With r2SCAN+U, we obtain for K2Mo2O7 [P-1] an E_form of -2.13 eV atom⁻¹.